DFT results

compound & space group & system & theory & a-axis length [Å] & lattice parameter c [Å] & calculated density [g/cm^3] & average nearest-neighbour interatomic distance [Å] & shortest Ga–neighbor distance in the first coordination shell [Å] & distance from Ga to its farthest first-shell neighbor [Å] \\
\hline
Ga2 In1 N3 & R3 & uniaxial strain ∥ [0001]: +0.8% & DFT-r2SCAN & 5.722 & 16.28 & 6.396 & 1.983 & 1.925 & 2.036 \\